{"formula": "gas-phase dissociation MnEt(CO)5⁻ → Mn(CO)5 + C2H5⁻", "xc": "ωB97M-V//ωB97X-D3(BJ)", "remark": "not checked against measurements", "dissociation energy at 0 K [eV]": 2.46}